Within r²SCAN+rVV10, the reaction O-Mo(NMe2)3* → O-Mo(NMe2)(NMeCH2)* + HNMe2 (hydrogen transfer between ligands; following O-H* + Mo(NMe2)4 → O-Mo(NMe2)3* + HNMe2; the grafted Mo is bonded to one O of the surface) on α-cristobalite SiO2(101) terminated by 4.9 non-geminal single silanol groups per nm² (surface supercell of 1.63 nm²) (remark: not checked against measurements; a spin crossing wasn't calculated) is found to have a reaction barrier of 1.50 eV, a barrier for the back reaction of the adsorbed products of 0.95 eV and an overall energy barrier including desorption (largest rise from any state to a later one) of 1.50 eV.